Simulation summary

crystal  symmetry  method  remark  result
ZrV3N4 (zirconium vanadium nitride)  Cmmm, no. 65  GGA-PBEsol  not the ground state  DOS within ~0.2 eV of E_F 0.709 states/eV per atom; electron spin polarization in an energy window around E_F 28.34 %; largest single-site spin moment (m_max) 0.690 μ_B
TaMo2B6 (tantalum molybdenum boride)  P6/mmm, no. 191  LDA  -  DOS within ~0.2 eV of E_F 0.486 states/eV per atom